First-principles data

[LC-ωPBE-D3(BJ)/SMD//B3LYP-D4 with no outer waters] aqueous conversion of [Cd(C6H5O7)(H2O)5]⁻ (capped trigonal prismatic, singlet, ligand bound by 1 alcohol OH and 1 carboxyl O, protonated at coordinated alcohol O) to [Cd(C6H5O7)(H2O)4]⁻ (capped octahedral, singlet, ligand bound by 1 alcohol OH and 2 carboxyl O, protonated at coordinated alcohol O), balanced by liquid water; ligand, in any protonation state: citrate (remark: not checked against measurements): standard Gibbs energy change at 25 °C = -6.3 kJ/mol
[ωB97M-V/SMD//B3LYP-D4 with no outer waters] aqueous conversion of [Fe(C6H5N3)(H2O)5]²⁺ (octahedral, quintet, ligand bound by 1 ring N, protonated at ring N) to [Fe(C6H5N3)(H2O)4]²⁺ (trigonal bipyramidal, quintet, ligand bound by 1 ring N, protonated at ring N), balanced by liquid water; ligand, in any protonation state: benzotriazole (remark: not checked against measurements): standard Gibbs energy change at 25 °C = 17.4 kJ/mol
[ωB97M-V/SMD//B3LYP-D4 with no outer waters] aqueous conversion of [Hf(C3H6NO2)(OH)3(H2O)] (distorted octahedral, singlet, ligand bound by 1 amine N and 1 carboxyl O) to [Hf(C3H6NO2)(OH)3(H2O)2] (capped trigonal prismatic, singlet, ligand bound by 1 amine N and 1 carboxyl O), balanced by liquid water; ligand, in any protonation state: L-alaninate (remark: not checked against measurements): standard Gibbs energy change at 25 °C = 26.7 kJ/mol
[ωB97M-V/SMD//B3LYP-D4 with 12 explicit outer waters and a learned potential's vibrations] aqueous conversion of [WO2(H2PO4)(OH)(H2O)2] (octahedral, singlet, ligand bound by 1 phosphoryl O, protonated at phosphoryl O ×2) to [WO2(H3PO4)(OH)2(H2O)] (octahedral, singlet, ligand bound by 1 phosphoryl O, protonated at phosphoryl O ×3), balanced by liquid water; ligand, in any protonation state: phosphate (remark: not checked against measurements; unsure by about 10 kJ/mol): standard Gibbs energy change at 25 °C = 9.0 kJ/mol
[PBE0-D3(BJ)/SMD//B3LYP-D4 with no outer waters] aqueous conversion of [WO2(C2O4)(OH)2]²⁻ (distorted octahedral, singlet, ligand bound by 2 carboxyl O) to [WO3(C2O4)]²⁻ (trigonal bipyramidal, singlet, ligand bound by 2 carboxyl O), balanced by liquid water; ligand, in any protonation state: oxalate (remark: not checked against measurements): standard Gibbs energy change at 25 °C = 6.1 kJ/mol
[ωB97M-V/SMD//B3LYP-D4 with no outer waters] aqueous conversion of [Au(C3H3O4)(OH)(H2O)2]⁺ (square planar, singlet, ligand bound by 1 carboxyl O, protonated at carboxyl O) to [Au(C3H3O4)(OH)(H2O)]⁺ (square planar, singlet, ligand bound by 2 carboxyl O, protonated at carboxyl O), balanced by liquid water; ligand, in any protonation state: malonate (remark: not checked against measurements): standard Gibbs energy change at 25 °C = 7.6 kJ/mol
[PBE0-D3(BJ)/SMD//B3LYP-D4 with no outer waters] aqueous conversion of [Hg(C5H7O2)(H2O)]⁺ (linear, singlet, ligand bound by 1 C) to [Hg(C5H7O2)(H2O)3]⁺ (seesaw, singlet, ligand bound by 1 C), balanced by liquid water; ligand, in any protonation state: acetylacetonate (remark: not checked against measurements): standard Gibbs energy change at 25 °C = 6.3 kJ/mol
[ωB97M-V/SMD//B3LYP-D4 with no outer waters] aqueous conversion of [RuF(H2O)5]³⁺ (octahedral, triplet) to [RuF(H2O)5]³⁺ (octahedral, singlet) (remark: not checked against measurements): standard Gibbs energy change at 25 °C = 70.4 kJ/mol
[ωB97M-V/SMD//B3LYP-D4 with no outer waters] aqueous conversion of [Pb(C4H4O6)(H2O)] (distorted seesaw, singlet, ligand bound by 1 alcohol OH and 2 carboxyl O, protonated at alcohol O and coordinated alcohol O) to [Pb(C4H4O6)(H2O)3] (square pyramidal, singlet, ligand bound by 2 carboxyl O, protonated at alcohol O ×2), balanced by liquid water; ligand, in any protonation state: L-tartrate (remark: not checked against measurements): standard Gibbs energy change at 25 °C = 17.2 kJ/mol
[r2SCAN-D4/SMD//B3LYP-D4 with no outer waters] aqueous conversion of [Cu(NO2)(H2O)3] (roughly tetrahedral, singlet, ligand bound by 1 N) to [Cu(NO2)(H2O)] (linear, singlet, ligand bound by 1 N), balanced by liquid water; ligand, in any protonation state: nitrite (remark: not checked against measurements): standard Gibbs energy change at 25 °C = 6.2 kJ/mol
[PBE0-D3(BJ)/SMD//B3LYP-D4 with no outer waters] aqueous conversion of [Ta(H3SiO4)2(OH)3(H2O)] (distorted octahedral, singlet, ligand bound by 2 O, protonated at O ×6) to [Ta(H3SiO4)2(OH)3] (trigonal bipyramidal, singlet, ligand bound by 2 O, protonated at O ×6), balanced by liquid water; ligand, in any protonation state: silicate (remark: not checked against measurements): standard Gibbs energy change at 25 °C = 17.8 kJ/mol
[PBE0-D3(BJ)/SMD//B3LYP-D4 with no outer waters] aqueous conversion of [Bi(C2H3N3)(H2O)7]³⁺ (square antiprismatic, singlet, ligand bound by 1 ring N, protonated at ring N) to [Bi(C2H3N3)(H2O)8]³⁺ (capped square antiprismatic, singlet, ligand bound by 1 ring N, protonated at ring N), balanced by liquid water; ligand, in any protonation state: 1,2,4-triazole (remark: not checked against measurements): standard Gibbs energy change at 25 °C = 19.0 kJ/mol
[LC-ωPBE-D3(BJ)/SMD//B3LYP-D4 with no outer waters] aqueous conversion of [Cu(CH4N2O)(H2O)2]⁺ (distorted T-shaped, singlet, ligand bound by 1 carbonyl O) to [Cu(CH4N2O)(H2O)]⁺ (linear, singlet, ligand bound by 1 carbonyl O), balanced by liquid water; ligand, in any protonation state: urea (remark: not checked against measurements): standard Gibbs energy change at 25 °C = -8.0 kJ/mol
[r2SCAN-D4/SMD//B3LYP-D4 with no outer waters] aqueous conversion of [Sr(C6H4O2)(H2O)6] (distorted dodecahedral, singlet, ligand bound by 2 phenolic O) to [Sr(C6H5O2)(OH)(H2O)6] (capped square antiprismatic, singlet, ligand bound by 1 phenolic O and 1 phenolic OH, protonated at coordinated phenolic O), balanced by liquid water; ligand, in any protonation state: catecholate (remark: not checked against measurements): standard Gibbs energy change at 25 °C = 24.7 kJ/mol
[ωB97M-V/SMD//B3LYP-D4 with no outer waters] aqueous conversion of [Sn(C2H3N3)(OH)(H2O)2]⁺ (distorted seesaw, singlet, ligand bound by 1 ring N, protonated at ring N) to [Sn(C2H3N3)(OH)(H2O)3]⁺ (square pyramidal, singlet, ligand bound by 1 ring N, protonated at ring N), balanced by liquid water; ligand, in any protonation state: 1,2,4-triazole (remark: not checked against measurements): standard Gibbs energy change at 25 °C = 11.9 kJ/mol
[ωB97M-V/SMD//B3LYP-D4 with no outer waters] aqueous conversion of [MoO2(C3H3O4)(OH)(H2O)] (distorted octahedral, singlet, ligand bound by 2 carboxyl O, protonated at carboxyl O) to [MoO2(C3H3O4)(OH)(H2O)2] (octahedral, singlet, ligand bound by 1 carboxyl O, protonated at carboxyl O), balanced by liquid water; ligand, in any protonation state: malonate (remark: not checked against measurements): standard Gibbs energy change at 25 °C = 3.3 kJ/mol
[LC-ωPBE-D3(BJ)/SMD//B3LYP-D4 with no outer waters] change from octahedral [GeF2(OH)2(H2O)2] (S = 0) to trigonal bipyramidal [GeF2(OH)2(H2O)] (S = 0) in aqueous medium, any H2O consumed or released counted as liquid water (remark: not checked against measurements): standard Gibbs energy change at 25 °C = -22.3 kJ/mol
[ωB97M-V/SMD//B3LYP-D4 with no outer waters] the aqueous conversion of [Pb(OH)(H2O)4]⁺ (roughly square pyramidal, singlet) to [Pb(OH)(H2O)]⁺ (bent, singlet), balanced by liquid water (remark: not checked against measurements): standard Gibbs energy change at 25 °C = -2.7 kJ/mol
[LC-ωPBE-D3(BJ)/SMD//B3LYP-D4 with no outer waters] aqueous conversion of [YF5(H2O)]²⁻ (octahedral, singlet) to [YF5]²⁻ (trigonal bipyramidal, singlet), any H2O consumed or released counted as liquid water (remark: not checked against measurements): standard Gibbs energy change at 25 °C = 0.0 kJ/mol
[LC-ωPBE-D3(BJ)/SMD//B3LYP-D4 with no outer waters] aqueous conversion of [Cu(CH3O3S)(H2O)3] (roughly tetrahedral, singlet, ligand bound by 1 sulfuryl O) to [Cu(CH3O3S)(H2O)2] (T-shaped, singlet, ligand bound by 1 sulfuryl O), balanced by liquid water; ligand, in any protonation state: methanesulfonate (remark: not checked against measurements): standard Gibbs energy change at 25 °C = -12.6 kJ/mol
[r2SCAN-D4/SMD//B3LYP-D4 with no outer waters] the aqueous conversion of [Ti(C5HF6O2)(OH)3(H2O)] (distorted octahedral, singlet, ligand bound by 2 carbonyl O) to [TiO(C5HF6O2)(OH)(H2O)] (square pyramidal, singlet, ligand bound by 2 carbonyl O), balanced by liquid water; ligand, in any protonation state: hexafluoroacetylacetonate (remark: not checked against measurements): standard Gibbs energy change at 25 °C = 25.0 kJ/mol
[ωB97M-V/SMD//B3LYP-D4 with no outer waters] aqueous conversion of [Cu(C2H7NO)(OH)(H2O)2]⁺ (square pyramidal, doublet, ligand bound by 1 alcohol OH and 1 amine N, protonated at coordinated alcohol O) to [Cu(C2H6NO)(H2O)2]⁺ (square planar, doublet, ligand bound by 1 alcohol O and 1 amine N), balanced by liquid water; ligand, in any protonation state: ethanolamine (remark: not checked against measurements): standard Gibbs energy change at 25 °C = 2.2 kJ/mol
[r2SCAN-D4/SMD//B3LYP-D4 with no outer waters] aqueous conversion of [In(C3H2O4)2(H2O)2]⁻ (octahedral, singlet, ligand bound by 4 carboxyl O) to [In(C3H2O4)(C3H3O4)(OH)(H2O)2]⁻ (octahedral, singlet, ligand bound by 3 carboxyl O, protonated at carboxyl O), balanced by liquid water; ligand, in any protonation state: malonate (remark: not checked against measurements; a structure keeps a stray imaginary mode): standard Gibbs energy change at 25 °C = 22.6 kJ/mol
[LC-ωPBE-D3(BJ)/SMD//B3LYP-D4 with no outer waters] the aqueous conversion of [ZrF3(OH)(H2O)4] (dodecahedral, singlet) to [ZrF3(OH)(H2O)2] (octahedral, singlet), balanced by liquid water (remark: not checked against measurements): standard Gibbs energy change at 25 °C = -41.7 kJ/mol
[LC-ωPBE-D3(BJ)/SMD//B3LYP-D4 with no outer waters] aqueous conversion of [Ga(NH3)2(OH)(H2O)3]²⁺ (octahedral, singlet) to [Ga(NH3)2(OH)(H2O)]²⁺ (tetrahedral, singlet), any H2O consumed or released counted as liquid water (remark: not checked against measurements): standard Gibbs energy change at 25 °C = 4.0 kJ/mol
[ωB97M-V/SMD//B3LYP-D4 with no outer waters] aqueous conversion of [Bi(C3H4N2)(H2O)7]³⁺ (dodecahedral, singlet, ligand bound by 1 ring N, protonated at ring N) to [Bi(C3H4N2)(H2O)6]³⁺ (pentagonal bipyramidal, singlet, ligand bound by 1 ring N, protonated at ring N), balanced by liquid water; ligand, in any protonation state: imidazole (remark: not checked against measurements): standard Gibbs energy change at 25 °C = 5.4 kJ/mol
[PBE0-D3(BJ)/SMD//B3LYP-D4 with no outer waters] reaction [InF3(OH)(H2O)2]⁻ (octahedral, singlet) → [InF3(OH)(H2O)]⁻ (trigonal bipyramidal, singlet) in water, any H2O consumed or released counted as liquid water (remark: not checked against measurements): standard Gibbs energy change at 25 °C = -0.8 kJ/mol
[LC-ωPBE-D3(BJ)/SMD//B3LYP-D4 with no outer waters] the aqueous conversion of [RuOF5]⁻ (octahedral, singlet) to [RuOF5]⁻ (octahedral, triplet) (remark: not checked against measurements; a closed shell was kept, though an open one is lower): standard Gibbs energy change at 25 °C = -3.9 kJ/mol
[ωB97M-V/SMD//B3LYP-D4 with 12 explicit outer waters and a learned potential's vibrations] aqueous conversion of [Ba(C4H4O6)(H2O)7] (bicapped square antiprismatic, singlet, ligand bound by 2 alcohol OH and 1 carboxyl O, protonated at coordinated alcohol O ×2) to [Ba(C4H4O6)(H2O)5] (dodecahedral, singlet, ligand bound by 2 alcohol OH and 1 carboxyl O, protonated at coordinated alcohol O ×2), balanced by liquid water; ligand, in any protonation state: L-tartrate (remark: not checked against measurements; unsure by about 10 kJ/mol): standard Gibbs energy change at 25 °C = 11.0 kJ/mol
[PBE0-D3(BJ)/SMD//B3LYP-D4 with no outer waters] aqueous conversion of [Ga(C4H3O6)(H2O)3] (octahedral, singlet, ligand bound by 1 alcohol O and 2 carboxyl O, protonated at alcohol O) to [Ga(C4H4O6)(OH)(H2O)2] (octahedral, singlet, ligand bound by 1 alcohol OH and 2 carboxyl O, protonated at alcohol O and coordinated alcohol O), balanced by liquid water; ligand, in any protonation state: L-tartrate (remark: not checked against measurements): standard Gibbs energy change at 25 °C = 7.6 kJ/mol
[LC-ωPBE-D3(BJ)/SMD//B3LYP-D4 with no outer waters] the aqueous conversion of [Ga(C2H5O7P2)(OH)(H2O)2]⁻ (trigonal bipyramidal, singlet, ligand bound by 2 phosphoryl O, protonated at alcohol O and phosphoryl O) to [Ga(C2H6O7P2)(OH)2]⁻ (tetrahedral, singlet, ligand bound by 2 phosphoryl O, protonated at alcohol O and phosphoryl O ×2), balanced by liquid water; ligand, in any protonation state: 1-hydroxyethane-1,1-diphosphonate (remark: not checked against measurements): standard Gibbs energy change at 25 °C = -6.5 kJ/mol
[ωB97M-V/SMD//B3LYP-D4 with 12 explicit outer waters and a learned potential's vibrations] change from octahedral [GaF2(OH)(H2O)3] (S = 0) to trigonal bipyramidal [GaF2(OH)(H2O)2] (S = 0) in aqueous medium, any H2O consumed or released counted as liquid water (remark: not checked against measurements; unsure by about 10 kJ/mol): standard Gibbs energy change at 25 °C = 9.0 kJ/mol